Simulation summary

intermetallic MnFePtNi5 (Amm2); v2-sregTM; magnetic moment 1.29 μB/atom
Ti4Al2CN (P-31m), at 10 GPa; r²SCAN; density of states within about 0.4 eV of the Fermi level 0.395 states/eV per atom
ordered In0.2Ga0.8P0.6Sb0.4 (Imm2), under uniaxial strain of +0.8% in the [001] direction; SevenNet-0 (machine-learned potential); energy relative to the unstrained cell 0.250 meV/atom; uniaxial stress, positive in tension 0.393 GPa
C5H10N2Te2 (C2/c), at 6 GPa; TPSSh; calculated smallest direct gap 1.898 eV
intermetallic TiWAl6 (C2/m); MACE-MPA-0 (machine-learned potential); bulk modulus 148 GPa
Al2Ti2O7 (aluminum titanium oxide) (C2/c), under uniaxial strain of +2.25% in the [001] direction; PET-OMAD-S (machine-learned potential); volume 12.3 Å³/atom
intermetallic Ir3AgCu4 (Cm); r²SCAN; formation energy 0.20 eV/atom
Fe3GeO4 (I-42m), at 1.5 GPa; PBEsol+DMFT (remark: not the ground state); largest lasting moment of a d shell in the paramagnet 3.795 μB; largest instantaneous moment of a d shell 3.828 μB
Mg2Cd3S3Te2 (R3m); PET-OMAD-S (machine-learned potential); volume 27.6 Å³/atom
ordered In0.4Ga0.6P0.8Sb0.2 (Cm); r²SCAN; lattice constant a 13.40 Å; lattice constant b 4.076 Å; lattice constant c 9.979 Å; density 4.763 g/cm³; mean distance to the nearest neighbour 2.426 Å; β of the conventional cell 118.9 °
RuAl2 (I4/mmm), +0.75% biaxial strain in the (100) plane; r²SCAN; lattice constant c 8.502 Å; density 6.201 g/cm³; mean distance to the nearest neighbour 2.589 Å; shortest distance from Ru to its first shell of neighbours 2.589 Å; longest distance from Ru to its first shell of neighbours 3.145 Å; strain normal to the (100) plane -0.508 % [experiment: unstrained RuAl2 (Fddd): density = 6.206 g/cm³ (X-ray)]
ordered ScTeCl0.5Br0.5 (Cm); HSE06+D3; density 3.650 g/cm³; mean distance to the nearest neighbour 2.615 Å; lattice constant a 13.94 Å; lattice constant b 4.493 Å; lattice constant c 6.789 Å; β of the conventional cell 99.83 °